Computed values

BEEF-vdW run on ZrTiV10 [C2/m] (remark: doubtful: the cell and its end members may not have kept one structure) finished: energy of mixing from TiV5 and ZrV5 in the Cmmm structure = 4.282 meV/atom